Computed values

PBE0-D3(BJ)/SMD//B3LYP-D4 predicts that acid hydrolysis of the Ge–O bond in the GeO₂ cluster model Ge(OH)₃-OGe(OH)₃ by aqueous H₃O⁺ (no further explicit waters, etchant at 1 mol/L, associative path) (remark: this method missed its lab check; the change with temperature is unreliable; with so few waters the barrier may be far off) has a decadic logarithm of the Eyring–Polanyi rate per bond in s⁻¹ at 80 °C with etchant at 1 mol dm⁻³ of 3.0 and a decadic logarithm of the Eyring–Polanyi rate per bond in s⁻¹ at 160 °C with etchant at 1 mol dm⁻³ of 4.9.
r²SCAN-D4/SMD//B3LYP-D4 with 12 explicit outer waters gives the displacement of 2 H₂O from [Zr(OH)₂(H₂O)₆]²⁺(aq) by C₂H₆O₂(aq) to form [Zr(C₂H₅O₂)(OH)(H₂O)₅]²⁺(aq) (ligand, in any protonation state: ethylene glycol) (remark: not checked against measurements, and ωB97M-V/SMD's mean absolute error on binding constants is 2.5 log units) a log K at 25 °C of 2.4.
r²SCAN ΔSCF on r²SCAN+rVV10 geometries predicts that a C atom (in C2H6N; bonded to 3 H and N; one of 2 alike) of the adsorbed product of the step Ta(NMe2)5 → Ta(NMe2)4* + NMe2* on bare, unpassivated (1̄11) surface of the monoclinic polymorph of HfO₂ (adsorbate coverage of 0.76 per nm²) (remark: its lab check passed, but had no case like this; the product may have lower forms) has a binding energy E_b of the carbon 1s level with respect to the vacuum level of the surface without adsorbates (calibrated to one measured line) of 290.08 eV.
HSE06 hybrid DFT gives a Ca-on-Ga substitution adjacent to an Al-on-Ga substitution in monoclinic gallia (charge 0, spin 1/2, on the Ga site with 6 O at a mean 2.00 Å and the Ga site with 6 O at a mean 2.00 Å, about C1 symmetry, nucleus: Al with 6 O at 1.88 to 1.96 Å, part of the defect, 1.96 Å from the atom with the most spin) a quadrupole coupling constant C_Q(²⁷Al) of 3.12 MHz, an EFG asymmetry (V_xx − V_yy)/V_zz of 0.77, an atomic spin population (Voronoi partitioning) of -0.007 electrons, an integrated s spin density inside the atomic PAW sphere of -0.002 electrons, a PAW-sphere p spin population of the atom of -0.004 electrons and an atomic d spin population ρ_d (PAW sphere) of -0.002 electrons.
RPBE predicts that S substituting for Sc at the coincidence interface of Al₃Sc(111) with N-terminated wurtzite AlN(0001̄) (1.16 nm² of interface per solute atom, surface cell ratio 4:13, relative rotation 13.9°, residual AlN strain 3.2% / 3.2%) (remark: not checked against measurements; an idealized interface, with no sites tried inside the AlN; the solute relaxes over 1 Å off that site) has a min E_seg vs. substitutional solute in bulk Al₃Sc (E_seg < 0: segregation favored) of -2.19 eV.
r2SCAN meta-GGA gives a Re-on-In substitution in bixbyite indium sesquioxide (In site, CN = 6 (O), d_avg = 2.18 Å, M = 2 μB (q = +2), 3 μB (q = +1), metastable at q = +2) (remark: from an extrapolated curve; such values missed their lab check) an E_rel (q = +1, from the q = +2 geometry) of 0.78 eV and a Huang-Rhys parameter for charge state +1, from the relaxed geometry of charge state +2 of 16.
harmonic transition-state theory on rev-vdW-DF2 predicts that adsorbed CH₃CH₂CH₂ → adsorbed CH₃CH₂CH + adsorbed H on η2-CuAl(001) with Al/Cu termination, lattice axes labelled so that b < c < a (remark: this method missed its lab check on barriers; the barrier may be too low, as DFT didn't follow the whole path) has a log10(k_1/s⁻¹), forward step, T = 200 °C of -5.2, a log10(k_1/s⁻¹), forward step, T = 300 °C of -2.0, a log10(k_1/s⁻¹), forward step, T = 400 °C of 0.2 and a log10(k_rev/s⁻¹) at 300 °C, per site at unit coverages of 1.8.
PBEsol on r²SCAN geometries gives a Sn-on-C substitution in Ta₂AlC (space group P6₃/mmc) (remark: not checked against measurements) a dissolution energy of Sn with bulk Sn and diamond as reference states of 9.08 eV.
HSE06 hybrid DFT gives a P-on-Se substitution in ZnSe (zinc monoselenide) (spin magnetic moments of 1 and 0 μB in charge states 0 and -1, respectively) a mass-weighted atomic displacement between the relaxed 0 and -1 charge states of 2.51 amu^½ Å and a peak atomic displacement for the 0/-1 charge-state pair of 0.15 Å.
HSE06 ΔSCF on r²SCAN+rVV10 geometries predicts that a C atom (in CH3; bonded to 3 H, and to C of the surface) of reacted InMe3 (split into C2H6In (on O) and C2H6 (with CH3 from the slab, with no bond to the surface)) on low-cristobalite SiO₂(101) covered with OCH₃ at an areal density of 4.9 nm⁻² (adsorbate coverage of 0.61 per nm²) (remark: its lab check passed, but had no case like this; other products may be lower) has a binding energy E_b of the carbon 1s level with respect to the vacuum level of the surface without adsorbates (calibrated to one measured line) of 289.70 eV.
HSE06 hybrid DFT gives C on O's site with added H near the interface of amorphous HfO2 on amorphous InGaZnO4 (3.1 Å into the amorphous InGaZnO4 from interface 1) (remark: one site in one model; one charge is only metastable; the passivant doesn't stay bonded at the defect; includes a wider rearrangement of the stack; its depth differs with its charge; this method missed its lab check) a thermodynamic transition level ε(+3/+2) relative to the valence band maximum of amorphous InGaZnO₄ of 4.44 eV.
r2SCAN meta-GGA predicts that an In atom (bonded to 6 O; 3.81 Å from the defect) at an O vacancy holding two H (charge 0; as two H on metals; the missing O was bonded to 2 In and 2 Zn; nearest metals In at 2.1 Å, Zn at 2.2 Å, Zn at 2.4 Å, In at 2.8 Å and Zn at 3.0 Å) in non-crystalline In-Zn oxide of metal composition In:Zn = 1:2 (remark: such values missed their lab check, which had only other elements; a learned potential made the glass; includes a lasting rearrangement of the glass) has a ¹¹⁵In NMR quadrupolar coupling parameter C_Q of -184 MHz and an electric-field-gradient (EFG) asymmetry η of 0.69.
r2SCAN meta-GGA gives the Cl-F pair (Cl on Mo's site and F off-centre on a vacant Mo site) in Mo (molybdenum) (space group Im3̄m) (3.09 Å pair in a 108-site cell, parent sites 4.46 Å apart, 3 host atoms common to both first shells, F–Mo coordination number 5) (remark: this method missed its lab check on indium's pairs in Cu and Ag; may include binding to the vacancy beside F; the interaction reaches far, so further shells and periodic images may matter) a pair binding energy (positive when binding is favorable) of 0.092 eV.
rev-vdW-DF2 gives the reaction Rh(acac)(cod)* → Rh(CH3C(O)CHC(CH2)O)(cod)* + H* on Rh(211) precovered with 5.6 Al per nm² (1.78 nm² cell, acac: acetylacetonate, cod: 1,5-cyclooctadiene) (remark: this method missed its lab check on clean surfaces' barriers; it may split as it lands) an E_TS − E_IS, with the adsorbed reactant as initial state of 0.53 eV.
HSE06 hybrid DFT gives N on O's site next to Ta on Sn's site in rutile SnO2 (space group P42/mnm) (in its lowest form at each charge) (remark: not checked against measurements) a change in defect formation energy at -1.5% volumetric strain under hydrostatic deformation, charge state 0 of -1 meV, a change in defect formation energy at +1.5% volumetric strain under hydrostatic deformation, charge state 0 of 3 meV, a ΔE_form (-2% biaxial strain, (001) plane, q = 0) of 23 meV, a ΔE_form (+2% biaxial strain, (001) plane, q = 0) of -10 meV, a ΔE^f (q = 0, σ ∥ [100], ε = -1%) of 2 meV and a ΔE^f (q = 0, σ ∥ [100], ε = +1%) of -1 meV.
r²SCAN with half a core hole gives an O atom (neighbours Ga at 1.84 Å (which has 4 O), Ga at 1.91 Å (4 O), Ga at 1.94 Å (3 O); 2.43 Å from the defect) at an O vacancy (charge 0; the missing O was bonded to 2 In and 1 Ga; nearest metals Ga at 1.4 Å, In at 2.1 Å, In at 2.5 Å, Ga at 2.9 Å and Ga at 3.3 Å) in non-crystalline In-Ga oxide of metal composition In:Ga = 1:2 (1 eV broadening, energies calibrated against the measured ZnO peak) (remark: such values missed their lab check; a learned potential made the glass) a X-ray absorption onset E_onset at the O K edge (0.25 Mb criterion) of 532.93 eV, a centroid energy of the O K-edge absorption spectrum between 528 and 548 eV of 539.02 eV and an O K-edge NEXAFS peak energy (sole peak) of 537.3 eV.
r2SCAN meta-GGA predicts that a Zn atom (bonded to 4 O; 3.97 Å from the defect) at an O vacancy (charge 0; the missing O was bonded to 4 In; nearest metals In at 1.8 Å, In at 1.9 Å, In at 1.9 Å, In at 3.6 Å and In at 3.7 Å) in amorphous multicomponent oxide with In, Ga and Zn cations in a mole ratio of 5:1:3 (remark: such values missed their lab check; a learned potential made the glass) has a nuclear quadrupole coupling constant C_Q of ⁶⁷Zn of 15.3 MHz and an electric-field-gradient (EFG) asymmetry η of 0.29.
rev-vdW-DF2//r²SCAN+rVV10 gives the reaction PH3(g) → PH2* + H* (dissociative adsorption; PH2 goes to the Ga atom and H to the As atom) at two bonded surface atoms (bare Ga and bare As) on clean (110) surface of GaAs strained in-plane by +3.0% (lateral cell area of 1.44 nm²) (remark: not checked against measurements) a ΔE_ads before reaction (negative if bound) of -0.66 eV and an overall reaction energy, from the separated reactants to the product of -0.48 eV.
PBEsol on HSE06 geometries predicts that an Y-on-Zr substitution adjacent to an Y-on-Zr substitution in monoclinic zirconium oxide (charge -1, spin 1/2, about C1 symmetry, nucleus: O with 2 Zr at 2.02 to 2.05 Å and 1 Y at 2.28 Å, 2.81 Å from the atom with the most spin) (remark: this charge is never the stable one) has an isotropic ¹⁷O hyperfine constant A_iso of -2.52 MHz, a ¹⁷O anisotropic HFCC A_aniso (A∥ = A_iso + 2A_aniso) of -8.59 MHz, a ¹⁷O quadrupole coupling constant of 1.31 MHz and an atomic spin population (Voronoi partitioning) of 0.055 electrons.
r2SCAN meta-GGA gives Si on Ga's site with added H near the interface of Si3N4 on the polar faces of GaN (distance from interface 1 5.9 Å, within GaN, (0001) Ga-face in contact with Si₃N₄) (remark: one site in one model; not checked against measurements) an energy gained by moving H from an interstitial site 4.9 Å into GaN to the bound site, E_F at the conduction-band edge of GaN of 0.18 eV.
PBEsol on HSE06 geometries predicts that an Al vacancy adjacent to a Ga-on-Al substitution in α-aluminium oxide (-2 charge state, S = 1/2, symmetry close to C1) has a net spin magnetization summed over all Al sites of -0.01 electrons, a net spin magnetization summed over all Ga sites of 0.00 electrons and a net spin magnetization summed over all O sites of 1.01 electrons.
rev-vdW-DF2 predicts that H₂O* → OH* + H* on Ir(211) already carrying 1.8 × 10¹⁴ CH₂CHCH₂/cm² (lateral cell area: 1.09 nm²) (remark: this method missed its lab check on clean surfaces' barriers) has an E_TS − E_IS, with the adsorbed reactant as initial state of 0.47 eV, an activation barrier for the back reaction starting from separately adsorbed products of 1.21 eV and a change in transition-state energy from the clean surface, with both energies relative to the gas of 0.01 eV.
r²SCAN on HSE06 geometries gives a S-vacancy complex in diamond (carbon) (charge -1, spin 1/2, about D3d symmetry, nucleus: C with 4 C at 1.54 to 1.56 Å, 3.13 Å from the atom with the most spin, mean of 6 alike) an atomic spin population (Voronoi partitioning) of 0.016 electrons.
r2SCAN meta-GGA gives a Cr-on-Al substitution in YAG (yttrium aluminium garnet) (space group Ia3̄d) (substitutional site 16a, coordination number 6 with O ligands, mean bond length at the site 1.92 Å) a local magnetic moment on the Cr atom in charge state +1, within its PAW sphere of 1.87 μ_B, a local magnetic moment on the Cr atom in charge state 0, within its PAW sphere of 2.64 μ_B and a local magnetic moment on the Cr atom in charge state -1, within its PAW sphere of 3.31 μ_B.
rev-vdW-DF2 on r²SCAN+rVV10 geometries predicts that the reaction Sc-O + HF → Sc-F + H-O of one molecule with one Sc-O bond in Sc₂O₃ glass (2.11 Å bond (low-product choice), Sc attacked with 6 O neighbours, leaving O with 4 Sc neighbours at 101°, 104° and 113° to the bond) (remark: the same calculation in r2SCAN+rVV10 missed its lab check on reaction energies; a learned potential made the glass; other bonds change too; the search is unsure in glasses with a metal; the molecule falls apart with no barrier; the attacked bond doesn't fully break) has an E(product) − E(empty glass) − E(free molecule) of -1.67 eV.
r²SCAN+rVV10 predicts that the reaction Si-O + HCl → Si-Cl + H-O of one molecule with one Si-O bond in HfSiO₄ glass (one reaction site chosen for a low transition state: 1.57 Å bond, attacked Si 4-fold coordinated by O, leaving O linked to 1 Si and 1 Hf at 163° from the bond) (remark: this method missed its lab check on reaction energies; a learned potential made the glass; other bonds change too; the search is unsure in glasses with a metal; the molecule splits at another bond first; the attacked bond doesn't fully break) has an E(product) − E(empty glass) − E(free molecule) of 0.58 eV.
r2SCAN meta-GGA gives Ar trapped at a vacancy of Pt in PtAl2 (space group Fm-3m) (Ar next to 8 Al) a lowest of the three local vibrational mode energies of Ar (host atoms fixed) of 15 meV, an energy quantum of the second-highest of the three localised argon vibrations with the host held fixed of 15 meV and a vibrational quantum hν of Ar in a rigid host (stiffest of three modes) of 15 meV.
rev-vdW-DF2 gives the reaction Co(cyclo[C(CHCH3)CHCHCHCH])(EtCp)* → Co(EtCp)* + cyclo[C(CHCH3)CHCHCHCH]* on Al/Co-terminated CoAl(110) (remark: this method missed its lab check; no saddle, as the path falls straight to the products) a barrier along the proposed path, relative to the adsorbed reactant of 0.18 eV.
DD-RSH-CAM predicts that Cu on Sb's site in BiSbTe3 (space group P2/m) (an ordered alloy) has a nearest-neighbor Cu-Te distance (charge state -2) of 2.61 Å and an off-center displacement of Cu (charge state -2) of 1.21 Å.
ωB97M-V/SMD//B3LYP-D4 gives the aqueous cleavage of the Si-Si bond of SiHF-Si on an edge of a ten-atom cage cut from silicon and capped with H, as on a (100) face (a cluster model of silicon) by water (helped by NH3) (3 further explicit waters, etchant at 1 mol/L, associative path) (remark: this method missed its lab check) an effective activation Gibbs energy at 25 °C (maximum rise above the lowest preceding minimum, reactants included) of 26.6 kJ/mol, a decadic logarithm of the Eyring–Polanyi rate per bond in s⁻¹ at 25 °C with etchant at 1 mol dm⁻³ of 8.1 and a log10 of the bimolecular Eyring rate constant per bond (L mol⁻¹ s⁻¹, 25 °C, dilute limit) of 8.1.
rev-vdW-DF2 gives the band of the antisymmetric deformation of SiH3 bonded to Si (4 modes per cell) at the reacting site after the step Si2H6(g) → SiH3* + SiH3* (at an adatom and the nearest rest atom (bare Si and bare Si)) on clean adatom-bearing Si(111)-2×2 (A_cell = 1.5 nm²) (remark: not checked against measurements; the product may have lower forms) an IR intensity per cell from the dynamic dipole normal to the surface of 0.4 km/mol.
r²SCAN ΔSCF on r²SCAN+rVV10 geometries gives a C atom (bonded to N and 3 C; C-N 1.47 Å, C-C 1.53 Å) of intact adsorbed Mo(NtBu)2(NMe2)2 on clean Ru(0001) (adsorbate coverage of 0.63 per nm²) (remark: its lab check passed, but had no case like this; partly dissociated, with a bond stretched by over 18%) a C 1s binding energy (referenced to the Fermi level, calibrated to one measured line) of 286.01 eV.